Formula & Space group & System & Functional & Remark & Highest Γ-point phonon frequency [cm-1] & measured \\
\hline
Li2ZnBr2I2 & P1 & - & HSE06 & without LO-TO splitting & 316 & - \\
InMn4NiSe8 & F-43m & - & GGA-PBEsol & without LO-TO splitting & 259 & - \\
SnGe3Si6 & R3m & - & MACE-MPA-0 (machine-learned potential) & without LO-TO splitting & 403 & - \\
CsHgZn3As3 & Pmm2 & - & GGA-PBEsol & without LO-TO splitting & 205 & - \\
Cr6WSi & Pm-3 & - & SevenNet-0 (machine-learned potential) & without LO-TO splitting & 327 & - \\
BaAgZn6 & P4/mmm & - & PET-MAD-S 1.6 (machine-learned potential) & without LO-TO splitting & 179 & - \\
Os8Al & I4/mmm & - & PET-OMat-S (machine-learned potential) & without LO-TO splitting & 386 & - \\
PtCo8 & I4/mmm & - & EAM (force field) & without LO-TO splitting & 274 & - \\
CoIr3Ge2 & P-6m2 & - & PET-OMat-S (machine-learned potential) & without LO-TO splitting & 266 & - \\
Ag3Mn3VTe8 & R-3m & - & PET-OMat-S (machine-learned potential) & without LO-TO splitting & 195 & - \\
Ni2AuSn & Amm2 & - & SevenNet-0 (machine-learned potential) & doubtful: it relaxed to a cell whose proportions differ from the given one's by over 8%; without LO-TO splitting & 231 & - \\
SiH8 & I-4m2 & at 0.5 gigapascals & r2SCAN+D3(BJ) & without LO-TO splitting & 4374 & - \\
Ta3MoCo2Cu2 & P4mm & - & GGA-PBEsol & without LO-TO splitting & 228 & - \\
VWFe4 & F-43m & - & PET-OMat-S (machine-learned potential) & without LO-TO splitting & 390 & - \\
Sr2Cu2BiSb & P-4m2 & - & HSE06 & without LO-TO splitting & 152 & - \\
TiSn2S4Se2 & Cm & - & PET-MAD-S 1.6+D3(BJ) (machine-learned potential) & without LO-TO splitting & 354 & - \\
BaSrCa4P2Bi2 & I4mm & - & PET-OMAD-S+D3(BJ) (machine-learned potential) & without LO-TO splitting & 356 & - \\
GeO2 & P21/c & - & GGA-PBEsol & without LO-TO splitting & 1015 & GeO2 (rutile, P42/mnm): highest zone-centre phonon = 870 cm⁻¹ (single crystal, B2g, Raman) \\
TiAl2Pt & P4/mmm & - & PET-OMat-S (machine-learned potential) & without LO-TO splitting & 372 & - \\
RhPt5Ru4 & P4/mmm & - & MACE-MPA-0 (machine-learned potential) & without LO-TO splitting & 188 & - \\
C3H20Cl2N2O5Pt & P-1 & - & r2SCAN+D3(BJ) & without LO-TO splitting & 3780 & - \\
CaB2O3F2 & P31m & - & GGA-PBEsol & without LO-TO splitting & 1062 & - \\
ZnMnO3 & Cmcm & - & GGA-PBEsol & without LO-TO splitting & 926 & - \\
Cd4S2SeTe & P3m1 & - & PET-MAD-S 1.6 (machine-learned potential) & without LO-TO splitting & 290 & - \\